Q: What does ωB97X-D3(BJ) give for the product adduct Zr(N(CH3)2)3(CH3O)···HN(CH3)2 of the gas-phase protolysis of Zr(N(CH3)2)4 by CH3OH (spin-zero state)?
A: The entropy relative to the separated reactants at 298 K and 1 bar is -167.7 J/(mol K) and the Σq_Hirshfeld (atoms of reactant 1) is 0.13 e.

Q: What does ωB97X-D3(BJ) give for the product complex of the gas-phase protolysis Ru(CH2CHCH2)2(cod) + HI → Ru(CH2CHCH2)(cod)I + CH3CHCH2 (singlet; cod: 1,5-cyclooctadiene)?
A: The entropy relative to the separated reactants at 298 K and 1 bar is -130.3 J/(mol K) and the Σq_Hirshfeld (atoms of reactant 1) is 0.24 e.

Q: What does ωB97X-D3(BJ) give for the reactant complex of the gas-phase oxygen transfer NbCp(CO)3 + N2O → NbOCp(CO)3 + N2 (spin-zero state)?
A: The entropy relative to the separated reactants at 298 K and 1 bar is -159.2 J/(mol K), the Nb–N bond length (additional bond between the reactants) is 2.17 Å, the Mayer bond order (MBO) of the additional Nb–N bond linking the reactants is 0.86 and the Σq_Hirshfeld (atoms of reactant 1) is 0.68 e.

Task: estimate the ωB97X-D3(BJ) result for the post-reaction complex of the gas-phase protolysis PtF5I + HI → PtF4I2 + HF (triplet spin state).
Answer: entropy relative to the separated reactants at 298 K and 1 bar -123.1 J/(mol K), F–H bond length (additional bond between the reactants) 1.39 Å, Mayer bond order (MBO) of the additional F–H bond linking the reactants 0.20, F–I bond length (additional bond between the reactants) 2.59 Å, Mayer bond order (MBO) of the additional F–I bond linking the reactants 0.21 and d(I–I) of the additional bond between the reactants 5.11 Å

Task: estimate the ωB97X-D3(BJ) result for the reactant complex of the gas-phase abstraction Cu(P(CH3)3)(acac) + H → Cu(P(CH2)(CH3)2)(acac) + H2 (doublet; acac: acetylacetonate).
Answer: entropy relative to the separated reactants at 298 K and 1 bar -101.8 J/(mol K), Cu–H bond length (additional bond between the reactants) 1.56 Å, Mayer bond order (MBO) of the additional Cu–H bond linking the reactants 0.82, Σq_Hirshfeld (atoms of reactant 1) 0.21 e and excess of spin-up over spin-down electrons on the first reactant's atoms 0.79

Q: What does ωB97X-D3(BJ) give for an intermediate of the gas-phase reaction Hf(N(CH3)2)3Cp + Si(NH2)4 → Hf(N(CH3)2)2(NH2)Cp + Si(NH2)3(N(CH3)2) (singlet, with both the old and the new bonds; second reactant: a molecular model of an amino group; surface modeled: silicon nitride)?
A: The entropy relative to the separated reactants at 298 K and 1 bar is -254.5 J/(mol K), the Hf–N bond length (additional bond between the reactants) is 2.40 Å, the Mayer bond order (MBO) of the additional Hf–N bond linking the reactants is 0.44 and the Σq_Hirshfeld (atoms of reactant 1) is -0.06 e.

Task: estimate the ωB97X-D3(BJ) result for the reactant complex of the gas-phase ligand exchange Hf(N(CH3)2)4 + SiH2Cl2 → Hf(N(CH3)2)3Cl + SiH2ClN(CH3)2 (spin-zero state).
Answer: entropy relative to the separated reactants at 298 K and 1 bar -218.4 J/(mol K), Hf–Si bond length (additional bond between the reactants) 2.93 Å, Mayer bond order (MBO) of the additional Hf–Si bond linking the reactants 0.19, Hf–H bond length (additional bond between the reactants) 2.06 Å, Mayer bond order (MBO) of the additional Hf–H bond linking the reactants 0.34 and Σq_Hirshfeld (atoms of reactant 1) 0.14 e

Task: estimate the ωB97X-D3(BJ) result for the product complex of the gas-phase protolysis Mo((CH3)3CN)2(N(CH3)2)2 + CH3CH(CH3)OH → Mo(CH3CH(CH3)O)((CH3)3CN)2(N(CH3)2) + HN(CH3)2 (spin-zero state).
Answer: entropy relative to the separated reactants at 298 K and 1 bar -216.5 J/(mol K) and Σq_Hirshfeld (atoms of reactant 1) 0.14 e

Q: What does ωB97X-D3(BJ) give for the product-side complex on the gas-phase ligand-exchange pathway from TaH2(CH3O)3 + AlH3 to TaH3(CH3O)2 + AlH2(CH3O) (spin-zero state)?
A: The entropy relative to the separated reactants at 298 K and 1 bar is -164.4 J/(mol K), the O–Al bond length (additional bond between the reactants) is 1.85 Å, the Mayer bond order (MBO) of the additional O–Al bond linking the reactants is 0.63 and the Σq_Hirshfeld (atoms of reactant 1) is 0.09 e.

Q: What does ωB97X-D3(BJ) give for the prereaction complex for gas-phase formation of NiH(SH)Cl2 from NiCl2 and H2S by oxidative addition (OA) (triplet spin state)?
A: The entropy relative to the separated reactants at 298 K and 1 bar is -114.5 J/(mol K), the Σq_Hirshfeld (atoms of reactant 1) is -0.30 e and the excess of spin-up over spin-down electrons on the first reactant's atoms is 1.90.

Q: What does ωB97X-D3(BJ) (ωB97X-V for some structures) give for the product complex of the gas-phase ligand exchange WHBr4 + AlH3 → WH2Br3 + AlH2Br (doublet)?
A: The entropy relative to the separated reactants at 298 K and 1 bar is -145.6 J/(mol K).

Q: What does ωB97X-D3(BJ) give for the reactant complex of the gas-phase ligand exchange PtH2(MeCp)(CH3) + AlH3 → PtH3(MeCp) + AlH2(CH3) (spin-zero state)?
A: The entropy relative to the separated reactants at 298 K and 1 bar is -152.9 J/(mol K), the Pt–Al bond length (additional bond between the reactants) is 2.76 Å, the Mayer bond order (MBO) of the additional Pt–Al bond linking the reactants is 0.34, the H–Al bond length (additional bond between the reactants) is 2.08 Å, the Mayer bond order (MBO) of the additional H–Al bond linking the reactants is 0.17 and the Σq_Hirshfeld (atoms of reactant 1) is 0.35 e.

Task: estimate the ωB97X-D3(BJ) result for the reactant complex of the gas-phase ligand exchange YCl3 + SiH2Cl2 → YHCl2 + SiHCl3 (singlet).
Answer: entropy relative to the separated reactants at 298 K and 1 bar -159.2 J/(mol K), Y–Cl bond length (additional bond between the reactants) 2.90 Å, Mayer bond order (MBO) of the additional Y–Cl bond linking the reactants 0.24 and Σq_Hirshfeld (atoms of reactant 1) -0.38 e

Q: What does ωB97X-D3(BJ) give for the reactant complex of the gas-phase ligand exchange Cu(hfac)(cod) + BH3 → CuH(cod) + BH2OC(CF3)(CHC(CF3)(O)) (singlet; cod: 1,5-cyclooctadiene, hfac: hexafluoroacetylacetonate)?
A: The entropy relative to the separated reactants at 298 K and 1 bar is -152.3 J/(mol K) and the Σq_Hirshfeld (atoms of reactant 1) is 0.38 e.

Task: estimate the ωB97X-D3(BJ) result for the gas-phase adduct of Si(OCH3)4 with HCOOH preceding protonolysis to Si(OCH3)3(OCHO) and CH3OH (spin-zero state).
Answer: entropy relative to the separated reactants at 298 K and 1 bar -146.7 J/(mol K) and Σq_Hirshfeld (atoms of reactant 1) 0.09 e

Task: estimate the ωB97X-D3(BJ) result for an intermediate complex in the ligand exchange GaH(C2H5)2 + BH3 → GaH2(C2H5) + BH2CH2CH3 in the gas phase (total spin 0, having both the existing and the new bonds).
Answer: entropy relative to the separated reactants at 298 K and 1 bar -163.3 J/(mol K), Ga–B bond length (additional bond between the reactants) 2.22 Å, Mayer bond order (MBO) of the additional Ga–B bond linking the reactants 0.31 and Σq_Hirshfeld (atoms of reactant 1) 0.25 e

Task: estimate the ωB97X-D3(BJ) result for the reactant complex of the gas-phase abstraction Rh(acac)(cod) + CH3 → Rh(CH3C(O)CHC(CH2)O)(cod) + CH4 (doublet; acac: acetylacetonate, cod: 1,5-cyclooctadiene).
Answer: entropy relative to the separated reactants at 298 K and 1 bar -140.5 J/(mol K), Rh–C bond length (additional bond between the reactants) 2.03 Å, Mayer bond order (MBO) of the additional Rh–C bond linking the reactants 1.03, Σq_Hirshfeld (atoms of reactant 1) 0.19 e and excess of spin-up over spin-down electrons on the first reactant's atoms 0.98

Task: estimate the ωB97X-D3(BJ) result for the gas-phase pre-insertion complex of SiH2I2 and SiHCl leading to SiH2ISiHClI (spin-zero state).
Answer: entropy relative to the separated reactants at 298 K and 1 bar -154.0 J/(mol K) and Σq_Hirshfeld (atoms of reactant 1) 0.20 e

Q: What does ωB97X-D3(BJ) give for the post-reaction complex of the gas-phase protolysis TiH2Cl2 + H2 → TiH3Cl + HCl (spin-zero state)?
A: The entropy relative to the separated reactants at 298 K and 1 bar is -98.9 J/(mol K) and the Σq_Hirshfeld (atoms of reactant 1) is -0.02 e.

Q: What does ωB97X-D3(BJ) give for the product-side complex on the gas-phase ligand-exchange pathway from MoBr4 + SiH2I2 to MoBr3I + SiH2BrI (triplet spin state)?
A: The entropy relative to the separated reactants at 298 K and 1 bar is -158.7 J/(mol K), the Σq_Hirshfeld (atoms of reactant 1) is -0.05 e and the excess of spin-up over spin-down electrons on the first reactant's atoms is 1.93.

Task: estimate the ωB97X-D3(BJ) result for the reactant complex of the gas-phase ligand exchange WH2Cp2 + AlI3 → WHCp2I + AlHI2 (spin-zero state).
Answer: entropy relative to the separated reactants at 298 K and 1 bar -184.9 J/(mol K), W–Al bond length (additional bond between the reactants) 2.72 Å, Mayer bond order (MBO) of the additional W–Al bond linking the reactants 0.60, H–Al bond length (additional bond between the reactants) 2.04 Å, Mayer bond order (MBO) of the additional H–Al bond linking the reactants 0.17 and Σq_Hirshfeld (atoms of reactant 1) 0.52 e

Task: estimate the ωB97X-D3(BJ) result for an intermediate of the gas-phase reaction Ru(cyclo[CHCHCHCHN])(EtCp) + Si(NH2)4 → Ru(cyclo[CHCHCHCHN])(NH2) + Si(NH2)3(cyclo[C(CH2CH3)CHCHCHCH]) (singlet, with both the old and the new bonds; second reactant: a molecular model of an amino group; surface modeled: silicon nitride).
Answer: entropy relative to the separated reactants at 298 K and 1 bar -207.2 J/(mol K), Ru–N bond length (additional bond between the reactants) 2.10 Å, Mayer bond order (MBO) of the additional Ru–N bond linking the reactants 0.55 and Σq_Hirshfeld (atoms of reactant 1) 0.01 e

Q: What does ωB97X-D3(BJ) give for the product complex of the gas-phase protolysis Ir(Me-amd)(CO)2 + HCOOH → Ir(HCOO)(CO)2 + HMe-amd (singlet; HMe-amd: N,N'-dimethylacetamidine, Me-amd: N,N'-dimethylacetamidinate)?
A: The entropy relative to the separated reactants at 298 K and 1 bar is -174.0 J/(mol K) and the Σq_Hirshfeld (atoms of reactant 1) is 0.27 e.

Task: estimate the ωB97X-D3(BJ) result for the reactant complex of the gas-phase protolysis ScBr2Cl + HCl → ScBrCl2 + HBr (singlet).
Answer: entropy relative to the separated reactants at 298 K and 1 bar -119.4 J/(mol K) and Σq_Hirshfeld (atoms of reactant 1) -0.27 e